Simulation summary

* reduced-density amorphous InGaZnO4 (ρ = 4.75 g cm⁻³), O atom (bonded to 2 Ga and 1 Zn; to 1 In, 2 Ga and 1 Zn without the defect; 2.33 Å from the defect) at interstitial H (charge -1; as a hydroxyl; nearest metals Zn at 2.6 Å, Zn at 2.6 Å, In at 2.7 Å, Ga at 2.8 Å and Ga at 3.1 Å): r²SCAN (remark: such values missed their lab check; a learned potential made the glass; metals trap two of the electrons, and in HSE06 such forms are almost never as stable as charge +1; the sign means little, as η is near 1) ¹⁷O quadrupolar coupling constant C_Q -4.21 MHz, quadrupole asymmetry parameter η 0.92
* Σ13 (320)[001] symmetric tilt grain boundary in L12 Al3Sc: r²SCAN (remark: a lower structure may exist) minimum Al-Al distance 2.52 Å, min. Al-Sc interatomic distance, d_min 2.75 Å, minimum Sc-Sc distance 3.30 Å
* NiSi(010) (clean surface, Pnma indexing, b = shortest axis), F atom (in BF2; bonded to B; one of 2 alike) of reacted BF3 (split into BF2 (on Si) and F (on Si)), surface coverage 0.89 nm⁻²: PBEsol ΔSCF on r2SCAN+rVV10 geometries (remark: its lab check passed, but had no case like this; the thin slab distorts; the surface is metastable, as it has a lower form; other products may be lower) binding energy Eb of the fluorine 1s level with respect to the Fermi energy after calibration to one experimental line 686.35 eV
* aqueous-phase Si–O bond scission by H3PO4 + H3O⁺ in the SiO2 model cluster Si(OSiH3)3-OH, associative mechanism, 3 additional explicit waters, preformed etchant complex at 1 mol/L: r2SCAN-D4/SMD//B3LYP-D4 (remark: this method missed its lab check; the change with temperature is unreliable) log10 of the reaction rate per bond in 1/s from the Eyring equation at 80 °C with the preassociated etchant complex at 1 M 2.6, log10 of the reaction rate per bond in 1/s from the Eyring equation at 160 °C with the preassociated etchant complex at 1 M 2.5